DFT results

Crystal, Space group, Functional, ΔH_mix relative to In4PAs3 (Cm) and In4SbAs3 (Cm) [meV atom⁻¹]
In8SbPAs6, Cm, r2SCAN, 5.201